low-density a-InGaZnO4 model with ρ = 4.75 g·cm⁻³, O atom (bonded to 2 Ga and 1 Zn; 3.99 Å from the defect) at an O vacancy (charge +2; the missing O was bonded to 2 In and 1 Zn; nearest metals Zn at 2.4 Å, Zn at 2.8 Å, In at 2.9 Å, Ga at 3.9 Å and Zn at 4.0 Å) / r²SCAN (remark: such values missed their lab check; a learned potential made the glass; includes a lasting rearrangement of the glass; the sign means little, as η is near 1) / C_Q (e²qQ/h) of ¹⁷O: 3.75 MHz / EFG tensor asymmetry: 0.94
amorphous In-Ga-Zn-O (In:Ga:Zn = 4:1:1), O atom (bonded to 3 In; 2.82 Å from the defect) at an O vacancy holding one H (charge +1; as H on metal; the missing O was bonded to 3 In and 1 Ga; nearest metals In at 2.1 Å, Ga at 2.2 Å, In at 2.3 Å, In at 2.7 Å and Zn at 3.0 Å) / r²SCAN (remark: such values missed their lab check; a learned potential made the glass; the sign means little, as η is near 1) / C_Q (e²qQ/h) of ¹⁷O: -3.24 MHz / EFG tensor asymmetry: 0.98
amorphous In-Ga-Zn oxide (In:Ga:Zn = 1:3:2), O atom (of a hydroxyl; neighbours Ga at 1.91 Å (which has 4 O), Zn at 2.02 Å (4 O), In at 2.53 Å (5 O); H at 0.975 Å; 0.98 Å from the defect) at interstitial H (charge +1; as a hydroxyl; nearest metals Ga at 2.4 Å, Zn at 2.5 Å, Ga at 2.9 Å, In at 3.0 Å and In at 3.0 Å) / r²SCAN (remark: such values missed their lab check; a learned potential made the glass; the sign means little, as η is near 1) / C_Q (e²qQ/h) of ¹⁷O: 6.02 MHz / EFG tensor asymmetry: 0.94
amorphous In-Ga-Zn oxide (In:Ga:Zn = 4:2:3), O atom (bonded to 1 In, 1 Ga and 1 Zn; 3.67 Å from the defect) at interstitial H (charge -1; as H on metal; nearest metals In at 1.8 Å, Zn at 1.8 Å, Ga at 2.8 Å, In at 2.9 Å and Zn at 3.0 Å) / LAK on r2SCAN geometries (remark: such values missed their lab check; a learned potential made the glass; usually not the lowest form at this charge) / C_Q (e²qQ/h) of ¹⁷O: 3.97 MHz
amorphous In-Ga-Zn oxide (In:Ga:Zn = 2:1:2), O atom (bonded to 2 In, 1 Ga and 1 Zn; 3.52 Å from the defect) at interstitial H (charge +1; as a hydroxyl; nearest metals In at 2.5 Å, Ga at 2.7 Å, In at 2.7 Å, In at 2.9 Å and Ga at 2.9 Å) / LAK on r2SCAN geometries (remark: such values missed their lab check; a learned potential made the glass) / C_Q (e²qQ/h) of ¹⁷O: -1.83 MHz
amorphous In-Ga oxide (In:Ga = 1:1), O atom (bonded to 1 In and 2 Ga; 2.93 Å from the defect) at interstitial H (charge -1; as a hydroxyl; nearest metals Ga at 2.6 Å, In at 2.6 Å, In at 2.6 Å, In at 2.7 Å and In at 3.2 Å) / HSE06 on r2SCAN geometries (remark: such values missed their lab check; a learned potential made the glass; it may ionize in a larger cell; metals trap two of the electrons, and in HSE06 such forms are almost never as stable as charge +1) / C_Q (e²qQ/h) of ¹⁷O: 6.13 MHz
amorphous In-Ga-Zn oxide (In:Ga:Zn = 2:1:1), O atom (bonded to 1 In, 1 Ga and 1 Zn; 2.75 Å from the defect) at an O vacancy holding two H (charge 0; as two H on metals; the missing O was bonded to 4 In; nearest metals In at 1.9 Å, In at 2.4 Å, In at 2.6 Å, In at 3.5 Å and In at 3.6 Å) / LAK on r2SCAN geometries (remark: such values missed their lab check; a learned potential made the glass; includes a lasting rearrangement of the glass) / C_Q (e²qQ/h) of ¹⁷O: 2.26 MHz
non-crystalline In-Ga oxide of metal composition In:Ga = 1:2, O atom (bonded to 3 Ga at 1.87 to 1.99 Å), undefected host, quenched structure no. 2 / r²SCAN (remark: such values missed their lab check; a learned potential made the glass) / C_Q (e²qQ/h) of ¹⁷O: 3.63 MHz / EFG tensor asymmetry: 0.51
a-In2O3, O atom (bonded to 4 In; 3.57 Å from the defect) at an O vacancy (charge +2; the missing O was bonded to 4 In; nearest metals In at 2.1 Å, In at 2.2 Å, In at 2.9 Å, In at 3.0 Å and In at 3.9 Å) / HSE06 on r2SCAN geometries (remark: such values missed their lab check; a learned potential made the glass) / C_Q (e²qQ/h) of ¹⁷O: 3.10 MHz
amorphous In-Ga-Zn-O (In:Ga:Zn = 5:1:3), O atom (bonded to 1 In, 1 Ga and 2 Zn at 1.87 to 2.31 Å), undefected host, quenched structure no. 4 / HSE06 on r2SCAN geometries (remark: such values missed their lab check; a learned potential made the glass) / C_Q (e²qQ/h) of ¹⁷O: 3.88 MHz
amorphous In-Ga-Zn-O (In:Ga:Zn = 1:2:1), O atom (bonded to 2 Ga and 2 Zn at 1.81 to 2.32 Å), undefected host, quenched structure no. 2 / LAK on r2SCAN geometries (remark: such values missed their lab check; a learned potential made the glass) / C_Q (e²qQ/h) of ¹⁷O: 3.84 MHz
amorphous In-Ga-Zn-O (In:Ga:Zn = 1:3:6), O atom (bonded to 1 Ga and 2 Zn at 1.81 to 1.93 Å), undefected host, quenched structure no. 1 / LAK on r2SCAN geometries (remark: such values missed their lab check; a learned potential made the glass) / C_Q (e²qQ/h) of ¹⁷O: 4.73 MHz
non-crystalline In-Zn oxide of metal composition In:Zn = 1:2, O atom (bonded to 2 In and 2 Zn; 3.51 Å from the defect) at an O vacancy (charge 0; the missing O was bonded to 2 In and 2 Zn; nearest metals In at 2.0 Å, Zn at 2.0 Å, Zn at 2.1 Å, In at 2.4 Å and Zn at 3.4 Å) / r²SCAN (remark: such values missed their lab check; a learned potential made the glass; it may ionize in a larger cell) / C_Q (e²qQ/h) of ¹⁷O: 2.06 MHz / EFG tensor asymmetry: 0.47
amorphous In-Ga-Zn-O (In:Ga:Zn = 1:1:2), O atom (bonded to 2 Ga and 1 Zn at 1.82 to 1.95 Å), undefected host, quenched structure no. 1 / r2SCAN with semicore states (remark: such values missed their lab check; a learned potential made the glass) / C_Q (e²qQ/h) of ¹⁷O: 4.84 MHz
amorphous In-Ga-Zn oxide (In:Ga:Zn = 1:1:4), O atom (bonded to 4 Zn at 1.92 to 2.06 Å), defect-free, quenched sample 4 / LAK on r2SCAN geometries (remark: such values missed their lab check; a learned potential made the glass) / C_Q (e²qQ/h) of ¹⁷O: -2.06 MHz
non-crystalline Ga-Zn oxide of metal composition Ga:Zn = 1:2, O atom (bonded to 1 Ga and 3 Zn; 3.55 Å from the defect) at interstitial H (charge -1; as a hydroxyl; nearest metals Ga at 2.3 Å, Ga at 2.5 Å, Ga at 2.6 Å, Zn at 3.1 Å and Zn at 3.1 Å) / r²SCAN (remark: such values missed their lab check; a learned potential made the glass; metals trap two of the electrons, and in HSE06 such forms are almost never as stable as charge +1) / C_Q (e²qQ/h) of ¹⁷O: -3.00 MHz / EFG tensor asymmetry: 0.60